Simulation summary

We ran HISS on TiNb15 (Pm-3m) and found that its min. optical phonon freq. at Γ (imag. as negative) is 64.28 cm-1.

We ran LAK on InPbI3 (Cmcm) and found that its ΔHf is -0.94 eV atom⁻¹.

When FeCoNi4 (C2/m) is calculated with MACE-MPA-0 (machine-learned potential), the cell volume per atom is 11.1 A^3/atom.

When MgK2SiTeSe3 (Cm) is calculated with AK13, the mh* (harmonic average over directions) is 1.090 mₑ and the median optical transition energy is 7.115 eV.

We ran r²SCAN on RbCr5S8 (C2/m) (+1% (001) biaxial strain) and found that its magnetic moment per atom is 1.07 μ_B/atom.

We ran PBEsol+DMFT on CrSCl (Pmmn) (+1% biaxial strain in the (001) plane, other dimensions held) and found that its maximum dynamically screened moment of a d shell in the paramagnetic state is 3.130 μ_B and its largest equal-time local magnetic moment of any d shell is 3.326 μ_B.

We ran PET-OMat-S (machine-learned potential) on Pb2MgSn2S5 (R-3m) and found that its cell volume per atom is 24.4 A^3/atom.

When Y3HfN4 (Cmmm) is calculated with MS-PBEl, the ΔHf is -1.71 eV atom⁻¹.

We ran HSE06 on TaPt2Al3 (P4/mmm) (remark: doubtful: it includes the strain energy of another functional's geometry) and found that its ΔHf is -0.85 eV atom⁻¹.

We ran MACE-MPA-0 (machine-learned potential) on Rb2Li2ZrS4 (C2) and found that its arithmetic mean of the Voigt and Reuss shear moduli is 7.17 GPa, its VRH-averaged elastic modulus E is 18.50 GPa, its highest Gamma-point phonon wavenumber of the calculated cell is 428.0 cm-1, its ΔE relative to the C222 ordered structure (100% unlike pairs) is 90.73 meV per atom, its Poisson's ratio (Hill) is 0.290 and its polycrystalline P-wave velocity is 3.033 km/s.

When Hf4B2GeZn (P-6m2) (at the lattice parameters of Hf4C2GeZn) is calculated with r²SCAN, the density of states within about 0.2 eV of the Fermi energy is 0.504 states/eV per atom.

When CoPtNi6Si8 (Pm) (-3% (001) biaxial strain) is calculated with PBEsol, the density of states within about 0.4 eV of the Fermi energy is 0.266 states/eV per atom, the energy difference ΔE with respect to the unstrained lattice is 17.25 meV per atom and the direction-averaged in-plane stress σip (positive for tension) is -7.625 GPa.